Computed values

## gas-phase reaction Hf(CH3O)3Cp + cyclo[NHSiH2NHSiH2] → Hf(cyclo[NSiH2NHSiH2])(CH3O)3 + CpH, second reactant: a molecular model of a silazane ring of two Si; surface modeled: silicon nitride
PW6B95-D3(BJ)//ωB97X-D3(BJ) results
remark: not checked against measurements; a structure keeps a stray imaginary mode
H(products) − H(reactants) at 298 K: 53.7 kJ/mol

## amorphous In-Ga-Zn oxide (In:Ga:Zn = 1:1:2), O atom (neighbours Zn at 1.91 Å (which has 4 O), Zn at 1.92 Å (5 O), In at 2.14 Å (6 O)), defect-free, quenched sample 4, 1 eV broadening, energy scale calibrated to ZnO's measured peak
r²SCAN with half a core hole results
remark: such values missed their lab check; a learned potential made the glass
O K-edge XANES onset energy at σ = 0.25 Mb: 531.34 eV
centre of gravity of the oxygen K-edge X-ray absorption spectrum over 528–548 eV: 538.56 eV
position of the 1st of 2 absorption peaks at the O K edge: 534.4 eV
position of the 2nd of 2 oxygen K-edge absorption peaks: 540.7 eV

## Langmuir–Hinshelwood step cyclo[C(C(CH)(CH3))CHCHC(CH2)CHCH](a) + O(a) → cyclo[C(C(C)(CH3))CHCHC(CH2)CHCH](a) + OH(a) over Ru(0001)
optB88-vdW//rev-vdW-DF2 results
remark: the same calculation in rev-vdW-DF2 missed its lab check
activation energy relative to the separately adsorbed reactants: 1.42 eV

## gas-phase reaction CH2CCHC(CH2)OH → CH2CCCCH2 + H2O
CCSD(T)//PBE0-D3(BJ) results
remark: the same calculation in ωB97M-V missed its lab check on main-group barriers
activation enthalpy ΔH‡ at 298 K, one step: 327.8 kJ/mol

## an isolated pair of neutral Li and Ir atoms, lowest electronic state found, relative to the separate atoms
scalar-relativistic MP2 results
remark: not checked against measurements
interatomic potential energy U(r) at r = 0.4 Å: 713.7 eV
interatomic potential energy U(r) at r = 0.45 Å: 509.2 eV
interatomic potential energy U(r) at r = 0.5 Å: 369.9 eV
interatomic potential energy U(r) at r = 0.6 Å: 205.1 eV

## model native oxide of W: a-WO3, 4.1 OH nm⁻², RuO4 adsorbed, 1.46 nm² cell, gas at 10 Pa
transition-state theory on r²SCAN+rVV10 results
remark: not checked against measurements; one patch of a glass that a learned potential made
log10 θ_eq of the intact molecule at 250 °C, neglecting reactions: -5.9

## HfCp(NMe2)3 adsorbed on α-cristobalite SiO2(101) with 2.4 OSiMe3 and 2.4 OH per nm², coverage 0.61 per nm², intact
r²SCAN+rVV10 results
remark: distant slab atoms move, so it may depend on the cell's size; one of several forms of this termination
shortest nonbonded Hf···H distance between adsorbate Hf and surface H: 3.50 Å
largest Hf-C bond length change upon adsorption: -0.059 Å
largest Hf-N bond length change upon adsorption: 0.025 Å

## cubic rocksalt (B1) GaN with magnesium and niobium substituting 25% and 12.5% of the cations, respectively, stress-free, one quasi-random Ga30Mg12Nb6N48 cell
HSE06 on r²SCAN+rVV10 geometries results
remark: the same calculation in r2SCAN+rVV10 missed its lab check
energy above the wurtzite phase: 441.6 meV per formula unit

## amorphous mixed oxide of indium, gallium and zinc in the atomic proportions 2:1:2, Zn atom (bonded to 4 O; 3.77 Å from the defect) at an O vacancy (charge 0; the missing O was bonded to 3 In and 1 Ga; nearest metals Ga at 1.6 Å, In at 1.9 Å, In at 2.4 Å, In at 2.4 Å and Ga at 3.5 Å)
r2SCAN results
remark: not checked against measurements; a learned potential made the glass; with the core hole its sign may differ
initial-state Zn 1s binding energy relative to the average for zinc in the defect-free film: -0.05 eV
initial-state chemical shift of the Zn 1s XPS binding energy from the same atom's defect-free value: -0.01 eV

## gaseous SiEt2Cl, name: chlorodiethylsilicon
B2GP-PLYP-D3(BJ)//ωB97X-D3(BJ) results
adiabatic electron affinity (AEA): 1.52 eV

## bare Si(100), with buckled dimers (p(2×2)), N atom (bonded to 2 C and Si) of intact adsorbed SiH(NMe2)3, coverage 0.85 per nm²
HSE06 ΔSCF on r²SCAN+rVV10 geometries results
remark: its lab check passed, but had no case like this; at best metastable, as a reacted form is lower
N 1s XPS peak position on a binding-energy scale zeroed at the adsorbate-free surface's vacuum level and calibrated with one measured line: 405.45 eV

## amorphous In-Ga-Zn oxide (In:Ga:Zn = 2:3:1), O atom (neighbours Ga at 1.85 Å (which has 4 O), Ga at 2.01 Å (5 O), In at 2.15 Å (6 O); 2.48 Å from the defect) at an O vacancy holding one H (charge 0; as H on metal; the missing O was bonded to 1 In and 2 Ga; nearest metals In at 1.8 Å, Ga at 1.9 Å, Ga at 2.4 Å, Zn at 2.8 Å and In at 3.0 Å)
LAK on r²SCAN geometries results
remark: a learned potential made the glass; this form is never the stable one in HSE06
integrated s spin density within the atom's PAW sphere: 0.003 electrons
p component of the local spin magnetization in the PAW sphere: 0.037 electrons